Computed values

Si DB backed by three C atoms near the 4H-SiC(11-20)/SiO2 interface, 0.8 Å into the 4H-SiC from interface 1, total charge 0, reaction: Si-H + H2O → Si-OH + H2 | RPBE (remark: one path at one site in one model; more than one step, with one saddle converged; not checked against measurements) | energy of the transition state relative to the neutral passivated site alone and H2O in the gas: 2.06 eV